crystal  case  functional  remark  result
periclase (magnesium oxide)  Ga–H defect pair (Ga<sub>Mg</sub>–H<sub>i</sub>), charge -1, spin 1/2, about C3v symmetry, nucleus: Mg with 1 H at 1.84 Å and 6 O at 2.11 to 2.25 Å, 2.88 Å from the atom with the most spin, mean of 3 alike  DD-PBE0 on HSE06 geometries  this charge is never the stable one  ²⁵Mg quadrupolar coupling constant C<sub>Q</sub> -3.39 MHz; spin-up minus spin-down electron count in the atom's Voronoi cell 0.004 electrons
4H-silicon carbide  Al–Mg defect pair (AlSi–MgSi), 4H polytype, charge 0, spin 3/2, on the hexagonal site of Si and the quasi-cubic site of Si, about Cs symmetry, nucleus: Mg with 4 C at 2.10 to 2.13 Å, part of the defect, 2.1 Å from the atom with the most spin  PBEsol on HSE06 geometries  -  ²⁵Mg quadrupolar coupling constant C<sub>Q</sub> 1.25 MHz; spin-up minus spin-down electron count in the atom's Voronoi cell 0.131 electrons
theta-alumina  F–Mg defect pair (FO–MgAl), charge +1, spin 1/2, on the O site with 3 Al at a mean 1.83 Å and the Al site with 6 O at a mean 1.93 Å, about C1 symmetry, nucleus: Mg with 5 O at 1.93 to 2.10 Å and 1 F at 2.13 Å, part of the defect, 2.1 Å from the atom with the most spin  HSE  HSE06, which gave the structure, may spread the hole too far  ²⁵Mg quadrupolar coupling constant C<sub>Q</sub> -12.1 MHz; EFG asymmetry (V<sub>xx</sub> − V<sub>yy</sub>)/V<sub>zz</sub> 0.75; spin-up minus spin-down electron count in the atom's Voronoi cell -0.004 electrons; N<sub>s</sub>↑ − N<sub>s</sub>↓ in the atom's PAW sphere -0.001 electrons; net p-electron spin within the atom's projector augmented-wave sphere -0.001 electrons